With r²SCAN, we obtain for Ru substituting for Ni at the Σ5 (310)[001] symmetric tilt grain boundary in CsCl-type NiAl (most stable site, one solute atom per 0.78 nm²) a nearest Al neighbor distance of the Ru solute of 2.57 Å, a nearest Ni neighbor distance of the Ru solute of 2.92 Å, a QTAIM charge of the Ru solute of -3.29 e and a site volume of the Ru solute from Voronoi tessellation of 13.7 Å^3.